[r²SCAN] Bi2InZr4 in I-42d: In quadrupolar coupling magnitude = 2.90 MHz, frequency of the uppermost In NQR line = 0.483 MHz, zz component of the Bi electric-field-gradient tensor in its principal axis system = 11.6 ×10²¹ V/m², (Vxx − Vyy)/Vzz at the Bi site = 0.50, Bi quadrupolar coupling magnitude = 119 MHz, frequency of the uppermost Bi NQR line = 19.4 MHz
[r²SCAN] AsGeP2Sn2 in Fmm2: DOS at EF = 0.25 per eV per atom
[r²SCAN] AtFrO6Pt in P312: m*_DOS (electrons) = 2.7 m0, conduction-band effective DOS at 300 K = 1.1e+20 cm^-3, energy separation between the two lowest conduction bands = 1.63 eV, hole mass = 4.2 m0, valence band DOS mass = 10 m0, effective density of states for holes at T = 300 K = 8.1e+20 cm^-3
[r²SCAN] F5Tl2Tm in Immm: mean atomic volume = 19.8 Å^3/atom